formula	symmetry	system	theory	remark	hole conductivity effective mass (directional harmonic mean) [m_e]
Zn10S6Te3Se	#1	-	r²SCAN	-	0.379
MgCd2C3N6	#12	-	mBJ	-	1.019
AgCu3O2	R-3m	-	PBE+U	-	0.643
Sn2BiSb3Te8	#8	-	GLLB-SC	-	0.067
MgSn2GeO4	#6	sheet, 1L	LDA	-	3.889
ScAlGa6O12	P1	-	LDA	-	4.617
Sn4SSe2Te	#6	sheet, 2-layer slab	rev-vdW-DF2	-	0.165
Cs8Mg4SbAs3I4	#1	-	AM05	doubtful	1.587